Simulation summary

r2SCAN meta-GGA gives the gold–oxygen complex (Au_Si–O_i) in diamond cubic silicon (ground-state configuration in each charge state) a lowest principal value of the elastic dipole tensor for q = -1, E_F = E_VBM (positive = expansive) of -3.0 eV, an elastic dipole tensor, middle principal component, q = -1, E_F at VBM, positive if the defect expands the lattice of 9.6 eV and a largest principal value of the elastic dipole tensor in charge state -1 with the Fermi level at the VBM (positive for lattice expansion) of 17.2 eV. r2SCAN meta-GGA gives the vacancy–hydrogen complex (V_As–H_i) in zinc-blende gallium arsenide (#216) (total spin moment of 1 μB in the +1 charge state and 0 μB in the 0 charge state) (remark: one charge is never the lowest (negative U); such values missed their lab check) a reorganisation energy λ for q = 0, starting at the q = +1 equilibrium geometry of 0.70 eV. r²SCAN+rVV10 gives a free-standing (001) slab of polar orthorhombic (Pca21) Hf0.5Zr0.5O2 with 6 cation layers (polar axis c, Hf and Zr in alternate planes, 1×2 cell, with 2 × (OH⁻ added on the positive face and H⁺ added on the negative face), doped with 1 Y for Hf and 1 interstitial H per 53 Å² cell, dopants in the outermost cation layer at the polarization's negative face) (remark: not checked against measurements) a dopant-induced mean bond-vector change of cation layer 1 (layers counted from the polarization's positive face) of 0.00 Å, a dopant-induced mean bond-vector change of cation layer 2 (layers counted from the polarization's positive face) of 0.00 Å, a dopant-induced mean bond-vector change of cation layer 3 (layers counted from the polarization's positive face) of 0.02 Å, a dopant-induced mean bond-vector change of cation layer 4 (layers counted from the polarization's positive face) of 0.04 Å, a dopant-induced mean bond-vector change of cation layer 5 (layers counted from the polarization's positive face) of 0.16 Å and a dopant-induced mean bond-vector change of cation layer 6 (layers counted from the polarization's positive face) of 0.24 Å. PBE0-D3(BJ)/SMD//B3LYP-D4 gives the aqueous cleavage of the Ge-Si bond of Ge(OH)2-Si on an edge of a ten-atom cage cut from silicon and capped with H, as on a (100) face, with Si elsewhere (a cluster model of SiGe) by HF (explicit solvation by 3 further H2O, 1 mol dm⁻³ etchant, associative mechanism as an alternative to the lowest route found) (remark: this method missed its lab check; ωB97M-V's barriers for Ge and SiGe are far above those from measured etch rates) an effective activation Gibbs energy at 25 °C (maximum rise above the lowest preceding minimum, reactants included) of 125.4 kJ mol⁻¹. RPBE//rev-vdW-DF2 gives Ir(cod)Cp adsorbed on Ir(100) (cod: 1,5-cyclooctadiene) (remark: the same calculation in rev-vdW-DF2 missed its lab check) a formation energy (against Ir(cod)Cp(g)) of -0.07 eV and a formation energy (reference species: Ir(s), CH4(g), H2(g)) of 16.12 eV. rev-vdW-DF2//r²SCAN+rVV10 predicts that the reaction O(g) → O(surface) on O/H-Ge(111) (one H atop every surface Ge, 21.7 O per nm²) (simulation cell with a 1.25 nm² cross-section parallel to the surface) (remark: r2SCAN+rVV10 missed its lab check on metals; a rebuilt layer, which a real surface needn't reach) has a mean energy of reaction for building up this coverage from zero of -5.59 eV. DD-PBE0 on HSE06 geometries gives zirconium on the aluminum site (ZrAl) in wurtzite aluminum nitride (#186) (charge -1, spin 1, about C3v symmetry, nucleus: N with 4 Al at 1.92 to 1.93 Å and 1 Zr at 2.66 Å, 2.66 Å from the atom with the most spin) a ¹⁴N isotropic hyperfine coupling constant of -1.20 MHz, a nitrogen-14 anisotropic hyperfine parameter (A∥ − a)/2 of -0.74 MHz, a quadrupolar coupling constant C_Q for nitrogen-14 of 0.81 MHz and a N↑ − N↓ in the atom's Voronoi cell of 0.065 electrons. r2SCAN meta-GGA predicts that an additional O atom in a-Ta50Si20N30 (mean of cells, lowest-energy site at occupancy 0.5, equilibrated with ideal spin-triplet O2 gas) (remark: not checked against measurements; a most stable site has a host atom moved to another place, and a lower one may have been missed; the glass itself settled at a site, which makes this unsure; a site's energy may be too low, if the glass itself settled; a learned potential made the glass) has a log10 of the gas pressure in bar at 25 °C of -117.1, a log10 of the gas pressure in bar at 100 °C of -91.6 and a log10 of the gas pressure in bar at 400 °C of -46.6. rev-vdW-DF2 gives CH3 adsorbed on Al/Rh-terminated RhAl(110) precovered with 8.9 C per nm² (1.01 nm² cell) (remark: the surface itself rearranges; the layer rearranges into a lower form than its reference; the layer has a lower arrangement that the search missed; may include a further rebuilding of the surface; the layer is metastable) a net adsorbate charge (Bader partitioning of the electron density) of -0.69 e, an adsorption-induced work function change of 0.11 eV and a highest adsorbate normal-mode frequency (harmonic approximation) of 3017 cm⁻¹. TASK predicts that O-deficient site (V_O) with added S close to the a-Al2O3/a-InGaZnO4 interface (in the amorphous Al2O3, 0.6 Å away from interface 1) (remark: one site in one model; a metastable level in HSE06; the glass itself may hold the carrier; the passivant doesn't stay bonded at the defect; includes a wider rearrangement of the stack; an unsure charge correction; its depth differs with its charge; the same calculation in HSE06 missed its lab check) has a (+6/+5) charge transition level above the VBM of amorphous InGaZnO4 of 0.71 eV. r2SCAN meta-GGA gives the germanium–vacancy complex (GeGa–VGa) in wurtzite gallium nitride (total spin moment of 1 μB in the -1 charge state and 0 μB in the -2 charge state) (remark: such barriers missed their lab check, and real ones can be far lower) a height of the crossing point above the initial-state minimum in the configuration coordinate diagram, electron capture at q = -1 of 0.07 eV, a Marcus activation energy for electron capture by the defect in charge state -1 of 0.15 eV and an activation barrier for capture of a hole at charge -2, Marcus model of 0.56 eV. HSE06 hybrid DFT predicts that cobalt on the germanium site (CoGe) in rutile germanium dioxide (#136) (total magnetic moment 0 μB for q = -1 and 1 μB for q = -2, metastable configuration at q = -2) (remark: a lower electronic state was found; a real capture probably passes through an excited state; such barriers missed their lab check, and real ones can be far lower) has a height of the crossing point above the initial-state minimum in the configuration coordinate diagram, electron capture at q = -1 of 0.27 eV, a Marcus activation energy for electron capture by the defect in charge state -1 of 0.27 eV, a classical activation energy for hole capture at charge -2, from the CC diagram of 1.77 eV and an activation barrier for capture of a hole at charge -2, Marcus model of 1.63 eV. r²SCAN ΔSCF on r²SCAN+rVV10 geometries predicts that a Hf atom (bonded to 11 C and O, and to F of the surface) of intact adsorbed Hf(MeCp)2Me(OMe) on amorphous SiO2 with a surface fluorine density of 4.1 nm⁻² (at a coverage of 0.69/nm²) (remark: not checked against measurements; one small patch, and a learned potential made the glass; the surface is metastable, as it has a lower form; partly dissociated, with a bond stretched by over 18%; less sure for a transition metal in a compound) has a core-level Hf 4f7/2 binding-energy shift (relative to Hf bonded to O and 11 C in gaseous Hf(MeCp)2Me(OMe)) of 0.99 eV, an initial-state part of the Hf 4f7/2 shift (relative to Hf bonded to O and 11 C in gaseous Hf(MeCp)2Me(OMe)) of 1.62 eV and a final-state (screening) part of the Hf 4f7/2 shift (relative to Hf bonded to O and 11 C in gaseous Hf(MeCp)2Me(OMe)) of -0.63 eV. r²SCAN on r²SCAN+rVV10 geometries predicts that an S atom (in C2H5S; bonded to C, and to Al of the surface; accepting 2 H bonds from O) of reacted EtSH (split into C2H5S (on Al) and H (on O)) on α-Al2O3(1-102) after hydroxylation, with 4.1 OH/nm² in terminal and 4.1 OH/nm² in bridging positions (at a coverage of 0.82/nm²) (remark: other products may be lower) has a ground-state q_Bader(S) of -0.69 e, a Q_Bader of S (final state, incl. core-hole charge) of -0.38 e and a change in adsorbate Bader electron population from the ground state to the core-hole state (overestimates electron transfer) of 0.26. HSE06-D3(BJ)//r²SCAN+rVV10 gives the reaction O-H* + Cu(hfac)(vtms) → O-Cu(vtms)* + Hhfac (first ligand exchange; vtms = vinyltrimethylsilane) on hydroxylated monoclinic HfO2(-111), with 2.3 terminal OH and 2.3 bridging OH per nm² (1.31 nm² cell) (remark: r2SCAN+rVV10 missed its lab check on barriers; a higher saddle may lie on the way; a lower path may exist; other bonds change too) an activation energy from the adsorbed state of 2.00 eV. RPBE on rescaled PBEsol geometries gives tungsten as a solute on the (111) face of rhodium (#225) (unreconstructed stepped (332) surface, 12.3 Å wide terraces, close-packed B steps with triangular microfacets, one step-edge Rh replaced by W every 8.0 Å along the edge) a W magnetic moment of 0.0 μB. HSE06 on r²SCAN geometries predicts that an O atom (bonded to 1 In and 2 Ga; 2.66 Å from the defect) at an O vacancy holding two H (charge 0; as two H on metals; the missing O was bonded to 2 In and 1 Ga; nearest metals Ga at 1.9 Å, Ga at 2.7 Å, In at 2.9 Å, Ga at 3.2 Å and In at 3.3 Å) in amorphous ternary oxide containing indium and gallium in a mole ratio of 1 to 2 (remark: such values missed their lab check; a learned potential made the glass) has a ¹⁷O QCC (C_Q) of 5.44 MHz. HSE06 hybrid DFT gives Rh on Cd's site in zinc-blende CdS (F-43m) (remark: less sure for a partly filled d or f shell) a (0/+) defect level above the top of the valence band of 0.46 eV and a (0/+) defect level below the bottom of the conduction band of 1.65 eV. RPBE predicts that beryllium (#194) (tensile axis ∥ [2-1-10], all other σ_ij = 0) has a true tensile stress σ at ε = 13.7% of 20.7 GPa, a true tensile stress σ at ε = 15% of 20.5 GPa and a true tensile stress σ at ε = 17.5% of 2.07 GPa. r2SCAN meta-GGA gives Zr segregating to the (21-31) twin boundary of hexagonal close-packed Ru (solute on the Ru site 2.4 Å away from the interface plane, boundary area of 0.93 nm² per solute atom) (remark: this method missed its lab check) an energy change on moving the solute from a substitutional site in bulk Ru to the segregation site of -0.76 eV. HSE06 hybrid DFT gives a copper interstitial (Cu_i) in silicon carbodiimide nitride (#41) a shortest Cu–N separation, defect charge +2 of 2.02 Å, a shortest Cu–N separation, defect charge +1 of 2.09 Å, a shortest Cu–C separation, defect charge -1 of 1.81 Å, a shortest Cu–C separation, defect charge -2 of 1.91 Å and a shortest Cu–C separation, defect charge -3 of 1.88 Å. RPBE + harmonic transition-state theory on rescaled rev-vdW-DF2 geometries and vibrations predicts that diffusion of O toward the bulk at the Ni/Si-terminated NiSi(010) surface (in the b < a < c setting, the least strongly adsorbed atom of 10.4 O atoms/nm² (6 atoms/cell), the others still on the surface, from the most stable adsorbed site to the most stable site in the top 2.15 Å) (remark: not checked against measurements; a whole plane shifted sideways, so it may depend on the slab's size) has a log10 of the rate coefficient in 1/s at 200 °C of -13.4, a log10 of the rate coefficient in 1/s at 300 °C of -8.8 and a log10 of the rate coefficient in 1/s at 400 °C of -5.5. DD-PBE0 gives a single N2 molecule in an interstitial position in amorphous 3:1 In-Ga oxide (average over sites adjacent to voids) (remark: a learned potential made the glass; not checked against measurements; a lower hop is often missed; one hop doesn't show how mobile it is) a lowest single-hop diffusion barrier for N2 (q = 0) of 1.83 eV. HSE06 hybrid DFT gives Ni on Al's site in rhombohedral LaAlO3 (R-3c) (net spin 1 μB at charge 0 and 2 μB at charge -1) (remark: such values missed their lab check) a reorganisation energy λ for q = 0, starting at the q = -1 equilibrium geometry of 1.16 eV, a dimensionless Huang–Rhys coupling constant S for the defect relaxing in charge state 0 from its charge -1 geometry of 27, an effective harmonic phonon energy of the q = 0 potential energy curve in the 0/-1 configuration coordinate diagram of 37 meV, a reorganisation energy λ for q = -1, starting at the q = 0 equilibrium geometry of 1.31 eV, a dimensionless Huang–Rhys coupling constant S for the defect relaxing in charge state -1 from its charge 0 geometry of 30 and an effective harmonic phonon energy of the q = -1 potential energy curve in the 0/-1 configuration coordinate diagram of 38 meV. LAK on r²SCAN geometries predicts that a Zn atom (bonded to 4 O at 1.94 to 2.11 Å) in amorphous Ga-Zn oxide (Ga:Zn = 5:1) (defect-free, quenched sample 4) (remark: such values missed their lab check; a learned potential made the glass) has a ⁶⁷Zn NMR quadrupolar coupling parameter C_Q of 23.8 MHz. HSE06 hybrid DFT predicts that osmium on the magnesium site (OsMg) in rock-salt magnesium oxide (total spin moment of 2 μB in the +2 charge state and 1 μB in the +1 charge state) (remark: such energies were too low in their lab check) has a vertical transition energy for radiative electron capture, initial charge state +2 of 2.86 eV, an optical ionization energy (vertical) for electron detrapping from charge +1 of 5.19 eV, a vertical emission energy for radiative hole capture at charge state +1 of 1.35 eV and a vertical hole photoionization energy of the defect in charge state +2 of 3.68 eV. LAK on r²SCAN geometries gives MgZnO2 (Pmc21) with Sb on 3.12% of the Zn sites (6.6×10²⁰ cm⁻³) (ordered alloy, periodic array of neutral dopants, at the undoped r2SCAN lattice, site symmetry m, no spin-orbit coupling) (remark: the same calculation in HSE06 missed its lab check; another form is close in energy, and other methods may prefer it) a Burstein–Moss shift of the undoped host at the same electron concentration in the rigid-band approximation of 0.746 eV, an electron optical mass (pristine host, rigid-band model, same carrier concentration) of 0.441 m₀ and a rigid-band unscreened plasma energy of the pristine host at equal electron density of 1.44 eV. r²SCAN+rVV10 gives O-deficient orthorhombic Pca2_1 Hf0.5Zr0.5O2 with uncompensated vacancies on 1.56% of the O sites ((001) thin film, in-plane biaxial strain 0%, one Hf16Zr16O63 quasirandom supercell, homogeneous ferroelectric switching along the Pbcm path in which O²⁻ penetrates the cation planes) a volume per cation at the transition state of 32.43 Å³ and a theoretical E_gap (at the transition state) of 2.15 eV. r²SCAN with a full core hole predicts that an O atom (neighbours Ga at 1.83 Å (which has 5 O), Ga at 1.92 Å (5 O), In at 2.27 Å (6 O), In at 2.50 Å (6 O)) in amorphous In-Ga-Zn oxide (In:Ga:Zn = 1:2:1) (defect-free, quenched sample 7, 1 eV broadening, energy scale calibrated to ZnO's measured peak) (remark: such values missed their lab check; a learned potential made the glass) has an onset energy of the oxygen K-edge NEXAFS spectrum at the 0.25 Mb level of 532.30 eV, a normalized first moment of the O K-edge XAS spectrum over 528–548 eV of 538.81 eV, a X-ray absorption peak energy E_p (O K edge, 1st of 4 peaks) of 534.0 eV, an O K-edge photoabsorption peak location (no. 2 of 4) of 536.7 eV, an energy of the 3rd of 4 peaks in the O K-edge XAS spectrum of 539.1 eV and a photon energy of the 4th of 4 absorption maxima at the oxygen K edge of 541.3 eV. PBEsol ΔSCF on r²SCAN+rVV10 geometries gives a Hf atom (in C4H13HfN2O; bonded to 2 N and O, and to 2 O of the surface) of the adsorbed product of the step O-Hf(NMe2)3* + H2O → O-Hf(NMe2)2(OH)* + HNMe2 (earlier: Hf(NMe2)4 binds at O-H and loses NMe2 as HNMe2) on (-111)-oriented monoclinic ZrO2 after surface hydroxylation (4.5 × 10¹⁴ OH/cm² in bridging sites) (at a coverage of 0.75/nm²) (remark: its lab check passed, but had no case like this; its calibration, in a metal, may not carry over; the product may have lower forms; less sure for a transition metal in a compound) a Hf 4f7/2 core ionization energy (relative to the vacuum level of the surface with no adsorbate, calibrated using one experimental peak) of 20.07 eV. r2SCAN meta-GGA gives hydrogen interstitial defect in a-Ga-Sn-O, Ga/Sn = 1/1 (H bound to a pair of Sn atoms at distances of 1.80 and 1.95 Å, q = -1, no O closer to H than the one at 2.42 Å) (remark: a learned potential made the glass; this method's wavenumbers just missed their lab check) a highest harmonic wavenumber of H of 1627 cm⁻¹ and a Bader net charge on hydrogen of -0.43 e. r²SCAN+rVV10 predicts that a Cl atom (bonded to Si) of intact adsorbed SiHCl3 on bare anatase TiO2(101) (coverage 0.86 per nm²) (remark: at best metastable, as a reacted form is lower) has an internuclear distance of the chlorine-silicon bond of 2.02 Å and a perpendicular height above the outermost heavy atom of the adsorbate-free substrate of 4.5 Å.